When the V_{Hf} defect in o-HfO2 (Pca2_1, No. 29) (charge -1, spin 1/2, about C1 symmetry, nucleus: Hf with 7 O at 2.05 to 2.31 Å, 4.16 Å from the atom with the most spin) is calculated with DFT-HSE06 (remark: the state is in doubt; the electron may be partly the host's own), the net spin on the atom (in its Voronoi cell) is 0.000 electrons.